Ta10W [C2/m] / DFT-r2SCAN / lowest-energy plasmon: 20.39 eV
Sc2Cu2In [P4/mbm] / DFT-r2SCAN / lowest-energy plasmon: 13.11 eV
Hf4GaSi3 [Pmm2] / DFT-r2SCAN / lowest-energy plasmon: 18.02 eV / hyperbolic window width: 0.00 eV
MoCoB [Pnma] / DFT-r2SCAN / lowest-energy plasmon: 23.94 eV / hyperbolic window width: 0.00 eV
Zr6Rh7Ga16 [Fm-3m] / DFT-r2SCAN / lowest-energy plasmon: 16.71 eV
Nb6IrPt [Pm-3] / DFT-r2SCAN / lowest-energy plasmon: 14.16 eV
ZrCo6Ge6 [P6/mmm] / DFT-r2SCAN / lowest-energy plasmon: 19.58 eV / hyperbolic window width: 0.19 eV
ErNi2Ge2 [I4/mmm] / DFT-r2SCAN / lowest-energy plasmon: 16.42 eV
Pt5AlGe [P4/mmm] / DFT-r2SCAN / lowest-energy plasmon: 21.96 eV / hyperbolic window width: 0.00 eV
RuSb [Pnma] / DFT-r2SCAN / lowest-energy plasmon: 20.64 eV / hyperbolic window width: 0.00 eV
Bi4As3Se [Pm] / r²SCAN+rVV10 / lowest-energy plasmon: 15.61 eV / hyperbolic window width: 0.00 eV
AgAl [Pmmn] / DFT-r2SCAN / lowest-energy plasmon: 13.40 eV